DFT results

Formula, Space group, System, Method, V/N [Å3/atom]
RuCo3GeSi3, R3, +0.75% biaxial strain in the (0001) plane, PET-OMat-S (machine-learned potential), 12.0
orthorhombic europium aluminum antimonide Eu5Al2Sb6, "Pbam, No. 55", -, PBE+U, 32.4